Calculated properties

[HSE06] MgLiCuSiSTe3 (P1, no. 1): mixing enthalpy with respect to Cm MgCu2SiSTe3 and Cm MgLi2SiSTe3 = 1.421 meV atom⁻¹